First-principles data

* B2O3 (I213, #199): r2SCAN meta-GGA bulk modulus B 1 GPa [measured: B2O3 (amorphous): bulk modulus = 13 GPa (adiabatic)]
* B6Sb (R-3m, #166): r2SCAN meta-GGA formation energy 0.00 eV atom⁻¹